With PBEsol on r²SCAN+rVV10 geometries, we obtain for a shorted capacitor of wurtzite AlN (0001) between Pt(111) electrodes (8 cation planes thick, fcc Pt strained to fit the film, abrupt single-domain model, with 1/3 H added for each outermost cation at its top interface, polarized toward the top interface) (remark: not checked against measurements; an electrode reconstructed; an electrode reconstructed in the reference capacitor; includes any change in the interface's reconstruction) an energy change from the stoichiometric interface (relative to H2 at 0 K, uncorrected) of 0.05 eV per H added. With PBEsol on r²SCAN+rVV10 geometries, we obtain for the TaN/o-Hf₀.₅Zr₀.₅O₂/TaN stack in short circuit ((001)-oriented Pca2_1 film, Ta-terminated (111) electrodes) (8-cation-layer single-domain film, chemically ordered alloy, rock-salt TaN electrodes strained to match it, abrupt interfaces, polarization relative to cubic fluorite, H-enriched top interface (1/2 atom added per outermost cation), polarized toward the top electrode) (remark: not checked against measurements; an electrode reconstructed; an electrode reconstructed in the reference capacitor; includes any change in the interface's reconstruction) an energy change from the stoichiometric interface (relative to H2 at 0 K, uncorrected) of -1.08 eV per H added. With PBEsol with a finer k-mesh on r²SCAN+rVV10 geometries, we obtain for the TiN/o-Hf₀.₅Zr₀.₅O₂/TiN stack in short circuit ((001)-oriented Pca2_1 film, Ti-terminated (111) electrodes) (8-cation-layer single-domain film, chemically ordered alloy, rock-salt TiN electrodes strained to match it, abrupt interfaces, polarization relative to cubic fluorite, H-enriched top interface (1/2 atom added per outermost cation), polarized toward the top electrode) (remark: not checked against measurements; the reference film became distorted at an interface; includes any change in the interface's reconstruction) an energy change from the stoichiometric interface (relative to H2 at 0 K, uncorrected) of -0.55 eV per H added.